Simulation summary

formula  symmetry  system  method  remark  Bader charge on Cd for defect charge state q = +1 [e]
cubic BAs  F-43m  Cd on B's site  r2SCAN  this charge state isn't settled  0.35